[TASK] Na3As-type Na₃Sb: hole effective mass mh* harmonically averaged over directions = 0.637 mₑ
[DFT (PBEsol)] NaLiCo₂O₄ (space group R3̄m), 2 + 2 superlattice: E_f = -1.5 eV atom⁻¹
[SevenNet-0 (machine-learned potential)] WCo₂Al (space group P4/mmm): C44 = 87.16 GPa, Voigt-Reuss-Hill Poisson ratio ν_VRH = 0.395, isotropic aggregate VP = 5.245 km s⁻¹, transverse wave speed cT in a polycrystalline solid = 2.183 km s⁻¹, elastic Debye temperature θD = 315.8 K
[DFT (PBEsol)] Ni3Si (space group Pm-3m), at 1.5 GPa (remark: doubtful): average DOS within approximately ±0.2 eV of the Fermi level = 0.454 states/eV per atom